| Crystal | Symmetry | Functional | Volume [Å³ per atom] |
|---|---|---|---|
| GaAl2Sb3 | P3m1 | HSE | 29.2 |
| Cr4CoGaS8 | F-43m | MACE-MPA-0 (machine-learned potential) | 17.7 |
| Ti4Ag3AuHg8 | I4/mmm | GGA-PBEsol | 18.8 |
| In5MnPt6 | Immm | GGA-PBEsol | 16.9 |